B3LYP-D4/C-PCM run on first intermediate in the aqueous cleavage of the Si-Si bond of Si(OH)2-Si on an edge of a ten-atom cage cut from silicon and capped with H, as on a (100) face (a cluster model of silicon) by water (helped by NH3), 3 further explicit waters, etchant at 1 mol/L, associative path; at this point: adduct finished: Si–Si_LG distance (LG: leaving group) = 2.381 Å
B3LYP-D4/C-PCM run on fourth intermediate in the aqueous oxidation of the Si-Si bond of SiF3-SiF3 (a cluster model of silicon) by peracetic acid, 3 further explicit waters, etchant at 1 mol/L, multistep oxidation; at this point: with the bond whole finished: Si–Si_LG distance (LG: leaving group) = 2.348 Å
B3LYP-D4/C-PCM run on first transition state in the aqueous oxidation of the Si-Si bond of Si(OH)3-SiH2PH2 (a cluster model of phosphorus-doped silicon) by peracetic acid, 3 further explicit waters, etchant at 1 mol/L, multistep oxidation; at this point: Si-O forms and H transfer finished: Si–Si_LG distance (LG: leaving group) = 2.338 Å, abs(ν_imag) = 49 cm⁻¹, incipient Si–O bond length = 2.135 Å, entering group–reaction centre–leaving group angle = 82 °
B3LYP-D4/C-PCM run on the intermediate in the aqueous oxidation of the Si-Si bond of Si(OH)F-Si on an edge of a ten-atom cage cut from silicon and capped with H, as on a (100) face (a cluster model of silicon) by ClO⁻, 3 further explicit waters, etchant at 1 mol/L, multistep oxidation; at this point: adduct finished: Si–Si_LG distance (LG: leaving group) = 2.392 Å
B3LYP-D4/C-PCM run on second transition state in the aqueous cleavage of the Si-Si bond of SiH2F-SiH3 (a cluster model of silicon) by acid hydrolysis with H3O⁺, 3 further explicit waters, etchant at 1 mol/L, associative path; at this point: Si-Si breaks and 2 H transfers finished: Si–Si_LG distance (LG: leaving group) = 2.887 Å, abs(ν_imag) = 148 cm⁻¹
B3LYP-D4/C-PCM run on second transition state in the aqueous cleavage of the Si-Si bond of Si(OH)3-Si(SiH3)(GeH3)2 (a cluster model of SiGe) by HF2⁻, 3 further explicit waters, etchant at 1 mol/L, associative path; at this point: Si-Si breaks finished: Si–Si_LG distance (LG: leaving group) = 2.800 Å, abs(ν_imag) = 50 cm⁻¹
B3LYP-D4/C-PCM run on the second transition state in the aqueous oxidation of the Si-Si bond of Si(SiH3)F2-SiH3 (a cluster model of silicon) by HO2⁻, 6 further explicit waters, etchant at 1 mol/L, multistep oxidation; at this point: H transfer finished: Si–Si_LG distance (LG: leaving group) = 2.364 Å, abs(ν_imag) = 354 cm⁻¹
B3LYP-D4/C-PCM run on the second intermediate in the aqueous cleavage of the Si-Si bond of SiF2-Si on an edge of a ten-atom cage cut from silicon and capped with H, as on a (100) face (a cluster model of silicon) by F⁻ with NH4⁺, 3 further explicit waters, etchant at 1 mol/L, its parts already together, associative path; at this point: with the bond broken and a new group on the center finished: Si–Si_LG distance (LG: leaving group) = 5.245 Å
B3LYP-D4/C-PCM run on first transition state in the aqueous cleavage of the Si-Si bond of SiH(OH)-SiH2 in the ring SiH(OH)(SiH2)5 (a cluster model of amorphous silicon) by OH⁻, 3 further explicit waters, etchant at 1 mol/L, associative path; at this point: Si-O forms finished: Si–Si_LG distance (LG: leaving group) = 2.348 Å, abs(ν_imag) = 128 cm⁻¹, incipient Si–O bond length = 2.370 Å, entering group–reaction centre–leaving group angle = 82 °
B3LYP-D4/C-PCM run on third transition state in the aqueous cleavage of the Si-Si bond of Si(OH)3-Si(SiH3)(GeH3)2 (a cluster model of SiGe) by HF, 3 further explicit waters, etchant at 1 mol/L, associative path; at this point: H transfer finished: Si–Si_LG distance (LG: leaving group) = 4.330 Å, abs(ν_imag) = 862 cm⁻¹
B3LYP-D4/C-PCM run on first intermediate in the aqueous cleavage of the Si-Si bond of Si(SiH3)(OH)2-SiH3 (a cluster model of silicon) by HF, 6 further explicit waters, etchant at 1 mol/L, associative path; at this point: adduct finished: Si–Si_LG distance (LG: leaving group) = 2.359 Å, internuclear separation R(Si–F) of the new bond = 1.795 Å, angle between the newly bound group and the leaving group at the reaction center = 87 °
B3LYP-D4/C-PCM run on second transition state in the aqueous cleavage of the Si-Si bond of SiH2(OH)-SiH3 (a cluster model of silicon) by HF with H3O⁺, 3 further explicit waters, etchant at 1 mol/L, its parts already together, associative path; at this point: Si-Si breaks and 3 H transfers finished: Si–Si_LG distance (LG: leaving group) = 2.950 Å, abs(ν_imag) = 136 cm⁻¹